Calculated properties

S_P at the Au(001)/InP(001) interface, 1.43×10¹⁴ per cm² by r2SCAN (remark: a lone dopant may differ; an idealized interface; this method failed its lab check on Si and Ge) → energy for P-site substitution in the InP interior with respect to the main interfacial site 0.80 eV, energy at the P site in the sixth atomic layer of InP relative to the main interface site 0.53 eV, energy to move the impurity from the main interface site to the P site in the fourth atomic layer of InP 0.31 eV, ΔE (substituting for P in InP atomic layer 2, relative to the main interface site) 0.00 eV
F as an interstitial at the interface of ScSi(010) on Si(001), 1.69×10¹⁴ per cm² by r2SCAN (remark: an idealized interface; this method failed its lab check) → E_rel of an interstitial in bulk Si vs. the main interface site 2.22 eV, energy with respect to the main interfacial site when replacing Si in the first atomic layer of silicon 0.14 eV, interstitial site energy at the interface, referenced to the main interface site 0.00 eV, interstitial energy in the ScSi interior with respect to the main interface site -0.09 eV
Pt-for-Co substitution at the CoSi₂/Si interface, CoSi₂(110) ∥ Si(110), 1.59×10¹⁴ per cm² by HSE06 (remark: the contact is strongly strained; an idealized interface; the same calculation in r2SCAN failed its lab check) → energy of the Co-site substitutional defect in the first atomic layer on the CoSi₂ side, relative to the primary interface site 0.00 eV, energy for Co-site substitution in the CoSi₂ interior with respect to the main interfacial site 0.06 eV
interstitial Cu at the SiO₂/Si₀.₇₅Ge₀.₂₅(001) interface, 1.66×10¹⁴ per cm² by HSE06 (remark: a nearly equal site gives another shift; energies inside the oxide are probably several eV too high; an idealized interface; this method failed its lab check) → interstitial energy in the Si₀.₇₅Ge₀.₂₅ interior with respect to the main interface site -0.10 eV, interstitial site energy at the interface, referenced to the main interface site 0.00 eV, interstitial energy in the SiO₂ interior with respect to the main interface site 1.37 eV
IrSi(001)/Si(111) contact with C dopant atoms on interfacial Si sites, 1.3×10¹⁴ per cm² by r2SCAN (remark: another sort of site lies lower; the contact is strongly strained; an idealized interface; this method failed its lab check) → energy for Si-site substitution in the IrSi interior with respect to the main interfacial site 3.21 eV
Al₀.₂₅Ga₀.₇₅N on (0001) GaN with Te substitution for N at the interface, 2.85×10¹⁴ per cm² by r2SCAN → energy for N-site substitution in the GaN interior with respect to the main interfacial site 0.02 eV, energy at the N site in the sixth atomic layer of GaN relative to the main interface site 0.02 eV, energy to move the impurity from the main interface site to the N site in the fourth atomic layer of GaN 0.00 eV, ΔE (substituting for N in GaN atomic layer 2, relative to the main interface site) 0.04 eV, energy of the N-site substitutional defect in the first atomic layer on the Al₀.₂₅Ga₀.₇₅N side, relative to the primary interface site 0.08 eV, energy for N-site substitution in the Al₀.₂₅Ga₀.₇₅N interior with respect to the main interfacial site 0.29 eV
In occupying the Si site at the junction of C49 TiSi₂(021) with Si(110), 1.19×10¹⁴ per cm² by HSE06 (remark: the contact is strongly strained; a lone dopant may differ; an idealized interface; the same calculation in r2SCAN failed its lab check) → ΔE vs. main interface site (Si site, Si interior) 1.72 eV, energy at the substitutional site in the third Si atomic layer relative to the main interface site 1.16 eV, energy with respect to the main interfacial site when replacing Si in the first atomic layer of silicon 0.00 eV, relative substitution energy, Si site, C49-TiSi₂ bulk, vs. main interface site 1.16 eV
Sb_Ge at the GeO₂/Ge(001) heterointerface, 1.55×10¹⁴ per cm² by r2SCAN (remark: energies inside the oxide are probably several eV too high; an idealized interface; this method failed its lab check) → ΔE vs. main interface site (Ge site, Ge interior) 0.16 eV, energy for Ge-site substitution in the sixth atomic plane of Ge with respect to the main interfacial site 0.17 eV, energy at the substitutional site in the third Ge atomic layer relative to the main interface site 0.21 eV, energy for Ge-site substitution in the second atomic layer of Ge with respect to the main interfacial site 0.00 eV, energy with respect to the main interfacial site when replacing Ge in the first atomic layer of germanium 0.29 eV, energy for Ge-site substitution in the GeO₂ interior with respect to the main interfacial site 1.42 eV
O in place of P at the interface of In0.5Al0.5P on In0.5Ga0.5P(001), 1.55×10¹⁴ per cm² by r2SCAN → energy for P-site substitution in the In₀.₅Ga₀.₅P interior with respect to the main interfacial site 0.89 eV, energy at the P site in the seventh atomic layer of In₀.₅Ga₀.₅P relative to the main interface site 0.91 eV, E_rel (replacing P, In₀.₅Ga₀.₅P atomic layer 3, ref. main interface site) 0.91 eV, energy of the P-site substitutional defect in the first atomic layer on the In₀.₅Ga₀.₅P side, relative to the primary interface site 0.40 eV, ΔE (substituting for P in In₀.₅Al₀.₅P atomic layer 2, relative to the main interface site) 0.00 eV, energy for P-site substitution in the In₀.₅Al₀.₅P interior with respect to the main interfacial site 0.01 eV
C impurity on the N site at the Pt(311)/GaN(101̄0) interface, 2.02×10¹⁴ per cm² by r2SCAN (remark: an idealized interface; this method failed its lab check on Si and Ge) → energy for N-site substitution in the GaN interior with respect to the main interfacial site 1.60 eV, energy at the N site in the sixth atomic layer of GaN relative to the main interface site 1.52 eV, E_rel (replacing N, GaN atomic layer 3, ref. main interface site) 1.15 eV, energy of the N-site substitutional defect in the first atomic layer on the GaN side, relative to the primary interface site 0.00 eV
Y₃Si₅(0001)/Si(111) contact with In dopant atoms on interfacial Si sites, 1.3×10¹⁴ per cm² by HSE06 (remark: a nearly equal site gives another shift; an idealized interface; the same calculation in r2SCAN failed its lab check) → ΔE vs. main interface site (Si site, Si interior) 1.14 eV, energy at the substitutional site in the third Si atomic layer relative to the main interface site 0.61 eV, energy for Si-site substitution in the second atomic layer of Si with respect to the main interfacial site 0.00 eV, ΔE (substituting for Si in Y₃Si₅ atomic layer 2, relative to the main interface site) 0.11 eV, energy for Si-site substitution in the Y₃Si₅ interior with respect to the main interfacial site -0.07 eV
P in place of Si at the interface of β-Si3N4 on Si(111), 1.95×10¹⁴ per cm² by HSE06 (remark: another sort of site lies lower; a nearly equal site gives another shift; energies inside the insulator are largely the cost of charging the slab; an idealized interface; this method failed its lab check) → ΔE vs. main interface site (Si site, Si interior) 0.25 eV, energy at the substitutional site in the third Si atomic layer relative to the main interface site 0.00 eV, energy of the dopant on an interfacial N site with respect to the main interface site -0.53 eV
As in place of Si at the interface of NiSi(101) on Si(111), 1.95×10¹⁴ per cm² by HSE06 (remark: a lone dopant may differ; an idealized interface; the same calculation in r2SCAN failed its lab check) → ΔE vs. main interface site (Si site, Si interior) 1.08 eV, energy at the substitutional site in the third Si atomic layer relative to the main interface site 0.84 eV, energy of the Si-site substitutional defect in the first atomic layer on the NiSi side, relative to the primary interface site 0.00 eV, energy for Si-site substitution in the NiSi interior with respect to the main interfacial site 1.09 eV
C54-TiSi₂(311)/Si(111) interface with Ga substituted for Si, 1.3×10¹⁴ per cm² by r2SCAN (remark: the contact is strongly strained; an idealized interface; this method failed its lab check) → ΔE vs. main interface site (Si site, Si interior) 1.14 eV, energy for Si-site substitution in the sixth atomic plane of Si with respect to the main interfacial site 1.00 eV, energy at the substitutional site in the third Si atomic layer relative to the main interface site 0.53 eV, energy for Si-site substitution in the second atomic layer of Si with respect to the main interfacial site 0.00 eV, energy with respect to the main interfacial site when replacing Si in the first atomic layer of silicon 0.11 eV, substitutional impurity energy on the Si site in bulk C54-TiSi₂, relative to the main interface site 0.74 eV
SiO₂/Si(001) interface with Ge substituted for Si, modeled with a dimer, 1.69×10¹⁴ per cm² by r2SCAN (remark: energies inside the oxide are probably several eV too high; an idealized interface; this method failed its lab check) → energy for O-site substitution in the SiO₂ interior with respect to the main interfacial site 3.26 eV
Ti₅Si₃(101̄1)/Si(001) interface with Pt substituted for Ti, 1.69×10¹⁴ per cm² by r2SCAN (remark: another sort of site lies lower; a nearly equal site gives another shift; the contact is strongly strained; an idealized interface; this method failed its lab check) → energy for Ti-site substitution in the Ti₅Si₃ interior with respect to the main interfacial site 0.03 eV